DFT results

Compound & Functional & Remark & Result \\
\hline
cubic ZnS(110)/cubic Cu2O(110) heterostructure & r²SCAN+rVV10 & this method missed its lab check & barrier height for holes going from the film to the substrate -1.55 eV; barrier height for electrons going from the substrate to the film 0.43 eV \\
tetragonal BaWO4(001)/tetragonal Ga2AsP(001) [zincblende (100)] heterostructure & r²SCAN+rVV10 with HSE06 band edges & - & barrier height for holes going from the film to the substrate -4.60 eV; barrier height for electrons going from the substrate to the film -0.15 eV \\
tetragonal MgSiAs2(110)/tetragonal CuAlSe2(110) heterostructure & r²SCAN+rVV10 with HSE06 band edges & this method missed its lab check & barrier height for holes going from the film to the substrate 0.18 eV; barrier height for electrons going from the substrate to the film -0.37 eV \\
cubic PbTe(110)/cubic CsCl(110) heterostructure & r²SCAN+rVV10 with HSE06 band edges & - & barrier height for holes going from the film to the substrate 2.56 eV \\
hexagonal BN(0001)/trigonal SrMg2Sb2(0001) heterostructure & r²SCAN+rVV10 with HSE06 band edges & - & barrier height for holes going from the film to the substrate -3.72 eV; barrier height for electrons going from the substrate to the film 0.51 eV \\
orthorhombic Ba5Sb4(100)/cubic YNiBi(100) heterostructure & r²SCAN+rVV10 with HSE06 band edges & - & barrier height for holes going from the film to the substrate -0.50 eV; barrier height for electrons going from the substrate to the film 0.00 eV \\
tetragonal KAgO(110)/orthorhombic CsS(101) heterostructure & r²SCAN+rVV10 with HSE06 band edges & - & barrier height for holes going from the film to the substrate -0.31 eV; barrier height for electrons going from the substrate to the film -0.05 eV \\
R-3c RhF3(01-12) on P63/mmc WS2(0001) & r²SCAN+rVV10 with HSE06 band edges & - & barrier height for holes going from the film to the substrate -1.90 eV; barrier height for electrons going from the substrate to the film -0.20 eV \\